DFT results

crystal  symmetry  system  functional  remark  result  lab value
CuWF8  #4  -  r2SCAN+rVV10  -  mean atomic volume 13.3 A^3/atom  -
Mo3Mn2C  #4  -  r2SCAN  -  mean atomic volume 13.7 A^3/atom  -
CoTi2WN5  #8  -  HSE06  -  D_calc 7.44 g/cm^3  -
YNiCoO4  #119  -  r2SCAN+U  -  D_calc 5.46 g/cm^3; energy relative to competing phases 230 meV per atom  -
Ca9Sn3O  #123  -  r2SCAN  -  calculated smallest direct gap 0.14 eV  -
Cu2ThO4  #88  -  HSE06  -  average altermagnetic splitting ⟨ΔE⟩ from HSE06 0.055 eV  -
Ti9N  #166  -  r2SCAN  -  D_calc 4.66 g/cm^3; energy relative to competing phases 46 meV per atom; cohesive energy 5.09 eV atom⁻¹; total density of states (TDOS) at E_F 0.98 per eV per atom  -
PtRh2Se5  #2  -  r2SCAN+rVV10  -  formation energy per atom -0.47 eV atom⁻¹  -
TaCrC  #129  without spin polarization  r2SCAN  -  mean atomic volume 11.4 A^3/atom  -
Ti4O3N  Pm-3m  -  r2SCAN  -  incompressibility 230 GPa  -
LaAl4Si3  P-3  -  r2SCAN  -  D_calc 3.17 g/cm^3; energy relative to competing phases 79 meV per atom; cohesive energy 4.25 eV atom⁻¹; total density of states (TDOS) at E_F 0.19 per eV per atom  -
Sr3MnO5  Immm  -  r2SCAN+U  -  D_calc 5.26 g/cm^3; energy relative to competing phases 49 meV per atom  -
KLiMn5Cu2As5  P4/nmm  -  r2SCAN  -  calculated energy band gap 0.00 eV  -
Mo2Mn2Fe2Si5  #72  -  r2SCAN  -  maximum local moment m_max 2.19 μ_B; net magnetization 0.00 T; modulus of the electron spin polarization P(E_F) 0.00 %; energy change from FM to the most stable non-FM ordering -62.5 meV per magnetic atom  -
RhSbSe  #198  -  r2SCAN+rVV10  -  incompressibility 128 GPa  -
ScGaO2  #166  -  r2SCAN  -  magnetization M 0.00 μB/atom  -
CoZn  #11  double counting: fixed, bands: r2scan, kelvin: 600  r2SCAN+DMFT at 600 K with a fixed double counting, paramagnetic  -  PM-state E_gap (DMFT) 0.0 eV; max. long-lived local moment m_z (DMFT, PM phase) 0.70 μ_B; largest DMFT instantaneous on-site magnetic moment (z component) 1.46 μ_B  -
hexagonal MnPtGa  -  (10-13)-oriented surface  r2SCAN  -  surface energy γ 1.33 J m-2  -
moganite-type AlPO4  P2/c  -  the RPA on two polymorphs  -  random phase approximation correction to the energy above the starting structure 0.0 meV per atom; RPA relative energy (starting structure as zero) 0.0 meV per atom; RPA lowering of the energy relative to the starting structure 0.0 meV per atom  -
Y4RuTe  #62  -  r2SCAN  -  formation energy per atom -0.70 eV atom⁻¹  -
Mn2GaAl  P4/mmm  -  r2SCAN  -  formation energy per atom -0.28 eV atom⁻¹  -
Be23Si5N22  #6  (100)-oriented surface  r2SCAN  -  surface energy γ 1.92 J m-2  -
BaY3InSi2  #47  -  r2SCAN  -  mean atomic volume 28.5 A^3/atom  -
CoInSn2  #8  -  r2SCAN  -  formation energy per atom 0.04 eV atom⁻¹  -
MnCo2P  Fm-3m  -  r2SCAN  -  calculated energy band gap 0.00 eV  -
V2O3  #73  -  r2SCAN+U  -  formation energy per atom -2.52 eV atom⁻¹  V2O3 (R-3c): formation enthalpy = -1300 kJ/mol (298 K)
Li2TlBi  #194  -  r2SCAN+rVV10  -  incompressibility 33 GPa  -
BaLaTc2O5N  #123  -  HSE06  -  calculated energy band gap 2.10 eV  -
RuPoBr6  #163  -  r2SCAN+rVV10  -  magnetization M 0.00 μB/atom  -
Sr3V2MoGe3  #25  -  r2SCAN  -  mean atomic volume 24.3 A^3/atom  -
NaSrBe2Ni6ScAl13O36  #6  -  r2SCAN  the magnetic order is undecided  maximum local moment m_max 1.98 μ_B; net magnetization 0.06 T; energy change from FM to the most stable non-FM ordering 0.0 meV per magnetic atom  -
MnFe3In4O12  #194  -  r2SCAN+U  -  spin-spiral stabilization energy relative to the most stable collinear configuration 10.8 meV per magnetic atom; magnitude of the spin-spiral wave vector q 358 ° per nm; spin-spiral period 10 Å; canting angle from collinear alignment of the spin spiral's closest spins that rotate relative to each other 61 °  -